Computed values

Compound & Symmetry & Case & Method & Result \\
\hline
MnPt3 & No. 194 & Cr_Mn center, 16.7% Cr & HISS & DOS near EF (about ±0.4 eV) 0.407 states/eV per atom; spin polarisation of the electronic states near the Fermi level -11.69 %; M_tot per cell 33.56 μ_B; largest local magnetic moment (spin contribution) 4.437 μ_B \\
Ba3NiRu2Ir3Sb5As & P1 & - & GGA-PBEsol & E_f -0.48 eV atom⁻¹ \\
RuRh3 & - & (100) thin film, about 8 Å thick, with Fe for the outermost Ru & AM05 & net magnetization 0.45 Bohr magnetons per atom \\
SrPd2InSi(100) surface & No. 129 & 4.3 Å film & r²SCAN & mean distance to the closest neighbouring atom 2.556 Å; film thickness t from the outermost nuclear positions 2.354 Å; shortest interatomic distance d_min 2.361 Å \\